Calculated properties

Calculations on Mg migration by the interstitial mechanism in Mg2TiO4 [P4122] (charge: 2, path: the easiest) with HSE06 on a learned potential's paths yield a migration barrier of 0.25 eV.

With r²SCAN, we obtain for carbon diffusing interstitially in monoclinic HfO2 (net charge +4) (remark: this method missed its lab check) a migration barrier (along [0 0 1]) of 0.69 eV.

Calculations on diffusion of the Ti_Zn-V_Zn complex in ZnO (net charge 0) with RPA+ on r²SCAN's orbitals (remark: this method missed its lab check) yield a migration barrier (within the (0 0 1) plane) of 1.40 eV.

With r²SCAN on a learned potential's paths, we obtain for migration of the copper vacancy in Cu2GeS3 [Imm2] (path: the easiest) a migration barrier of 0.82 eV.

Calculations on indium diffusing interstitially in 3C-SiC (triply positive) with RPA+ on HSE06's orbitals (remark: this method missed its lab check) yield a migration barrier (in all three dimensions) of 3.59 eV.

With HSE06, we obtain for S migration by the vacancy mechanism in Si3N4 [P63/m] (β-phase, on N's site, paired with a vacancy of N, charge +2) a migration barrier (in all three dimensions) of 5.14 eV and a top of the highest hop in which the guest moves of 5.14 eV.

With RPA+ on r²SCAN's orbitals, we obtain for Hf migration by the vacancy mechanism in GaN (wurtzite, on Ga's site, paired with a vacancy of Ga, charge -2) (remark: this method missed its lab check) a migration barrier (within the (0 0 1) plane) of 2.57 eV.

Calculations on zinc diffusing interstitially in ZnCN2 [I-42d] (ion charge: 2, path: the easiest) with HSE06 on a learned potential's paths yield a migration barrier of 0.09 eV.

Calculations on Pd migration by the interstitial mechanism in GaP [F-43m] (zinc-blende, charge 0) with r²SCAN yield a migration barrier (in all three dimensions) of 0.40 eV.

Calculations on nickel diffusing interstitially in rhombohedral YOF (doubly positive, unpaired electrons: 2) with HSE06 (remark: In r2SCAN the search met a form with two or more host atoms on other elements' sites, 2.5 eV under the path's top) yield a migration barrier (within the (0 0 1) plane) of 2.76 eV.

With r²SCAN+rVV10 on a learned potential's paths, we obtain for migration of the barium vacancy in BaIn2P2 [P2_1/m] (ion charge: 2, path: the easiest) a migration barrier of 1.21 eV.

With HSE06, we obtain for platinum diffusing interstitially in ordered crystalline InGaZnO4 (doubly positive) a migration barrier (along [0 1 0]) of 2.43 eV.